DFT results

With PBE0-D3(BJ), we obtain for the gas-phase reaction CdEt2 → CdEt + Et a Cd-C distance to the leaving ligand in the reactant of 2.130 Å, a total Wiberg-Mayer bond order to the leaving ligand of 0.55, a relaxed force constant of the bond that breaks of 183 N/m, a Bader charge on the leaving ligand in the reactant of -0.35 e and an electronic dissociation energy to unrelaxed fragments of 272 kJ/mol.